Calculated properties

ordered Hf$_{0.5}$Ti$_{0.5}$Au$_{2}$ (P4/mmm) by r2SCAN -> ⟨V$_{Bader}$⟩(Hf) 12.8 Å³, ⟨V$_{Bader}$⟩(Ti) 10.4 Å³, ⟨V$_{Bader}$⟩(Au) 20.7 Å³
Mo$_{2}$Gd$_{5}$O$_{12}$ (P1) by r2SCAN+U -> ⟨V$_{Bader}$⟩(Gd) 14.7 Å³, ⟨V$_{Bader}$⟩(Mo) 9.7 Å³, ⟨V$_{Bader}$⟩(O) 14.1 Å³
Mo$_{3}$AlSr$_{6}$O$_{14}$ (C2) by r2SCAN+U -> ⟨V$_{Bader}$⟩(Sr) 16.2 Å³, ⟨V$_{Bader}$⟩(Al) 3.2 Å³, ⟨V$_{Bader}$⟩(Mo) 9.7 Å³, ⟨V$_{Bader}$⟩(O) 13.4 Å³
TlInS2 (R-3m) by r2SCAN -> ⟨V$_{Bader}$⟩(Tl) 28.8 Å³, ⟨V$_{Bader}$⟩(In) 15.4 Å³, ⟨V$_{Bader}$⟩(S) 26.4 Å³
LuScIn (P63/mmc) by r2SCAN -> ⟨V$_{Bader}$⟩(Lu) 20.0 Å³, ⟨V$_{Bader}$⟩(Sc) 14.3 Å³, ⟨V$_{Bader}$⟩(In) 39.0 Å³
TiVWMo (F-43m) by r2SCAN -> ⟨V$_{Bader}$⟩(Ti) 10.2 Å³, ⟨V$_{Bader}$⟩(V) 11.9 Å³, ⟨V$_{Bader}$⟩(W) 20.8 Å³, ⟨V$_{Bader}$⟩(Mo) 18.6 Å³
Rb₂Ti(IO₃)₆ (#148) by r2SCAN -> ⟨V$_{Bader}$⟩(Rb) 25.1 Å³, ⟨V$_{Bader}$⟩(Ti) 6.9 Å³, ⟨V$_{Bader}$⟩(I) 16.6 Å³, ⟨V$_{Bader}$⟩(O) 15.5 Å³
Sn$_{2}$Au$_{3}$Ge$_{2}$ (C2/m) by r2SCAN -> ⟨V$_{Bader}$⟩(Au) 24.4 Å³, ⟨V$_{Bader}$⟩(Sn) 21.7 Å³, ⟨V$_{Bader}$⟩(Ge) 18.1 Å³
K5H4Cl (R-3m) by r2SCAN -> ⟨V$_{Bader}$⟩(K) 23.9 Å³, ⟨V$_{Bader}$⟩(H) 22.3 Å³, ⟨V$_{Bader}$⟩(Cl) 36.6 Å³
AlIn$_{2}$Y$_{2}$ (C2/m) by r2SCAN -> ⟨V$_{Bader}$⟩(Y) 18.5 Å³, ⟨V$_{Bader}$⟩(In) 33.6 Å³, ⟨V$_{Bader}$⟩(Al) 21.7 Å³
EuLiCs$_{2}$Br$_{6}$ (Fm$\bar{3}$m) by r2SCAN+rVV10 -> ⟨V$_{Bader}$⟩(Cs) 39.3 Å³, ⟨V$_{Bader}$⟩(Li) 3.8 Å³, ⟨V$_{Bader}$⟩(Eu) 17.6 Å³, ⟨V$_{Bader}$⟩(Br) 39.4 Å³
Ag$_{4}$BaTe$_{3}$ (P4/mmm) by r2SCAN+rVV10 -> ⟨V$_{Bader}$⟩(Ag) 21.3 Å³, ⟨V$_{Bader}$⟩(Ba) 28.9 Å³, ⟨V$_{Bader}$⟩(Te) 34.3 Å³
Hf$_{3}$Sc$_{3}$MnN$_{8}$ (R$\bar{3}$m) by r2SCAN -> ⟨V$_{Bader}$⟩(Mn) 7.6 Å³, ⟨V$_{Bader}$⟩(Sc) 8.8 Å³, ⟨V$_{Bader}$⟩(Hf) 10.5 Å³, ⟨V$_{Bader}$⟩(N) 13.7 Å³
dyscrasite (Ag$_{3}$Sb) (Pmm2) by r2SCAN -> ⟨V$_{Bader}$⟩(Ag) 18.5 Å³, ⟨V$_{Bader}$⟩(Sb) 23.3 Å³
MnPtZn2 (Fm-3m) by r2SCAN -> ⟨V$_{Bader}$⟩(Mn) 11.6 Å³, ⟨V$_{Bader}$⟩(Pt) 21.0 Å³, ⟨V$_{Bader}$⟩(Zn) 11.8 Å³
Mg$_{6}$Y$_{3}$La (P2$_{1}$/m) by r2SCAN -> ⟨V$_{Bader}$⟩(La) 32.4 Å³, ⟨V$_{Bader}$⟩(Y) 24.2 Å³, ⟨V$_{Bader}$⟩(Mg) 28.2 Å³